Simulation summary

We ran r²SCAN+rVV10 on SrGe2O3 in Cmcm, #63 and found that its cell volume per atom is 17.5 A^3/atom.